Simulation summary

(131) RuIr5 surface (space group Cmmm, no. 65), sites: 1 / RPA, on RPBE's structures / H2O adsorption energy (RPA) -0.58 eV / NH3 adsorption energy (RPA) -1.19 eV / RPA adsorption energy difference (H2O minus NH3) 0.61 eV